Computed values

crystal  symmetry  method  E_form [eV/atom]
Ga2BiTe  P4/mmm  r2SCAN+rVV10  -0.05
La3Ga5O12  Ia-3d  HSE06  -2.61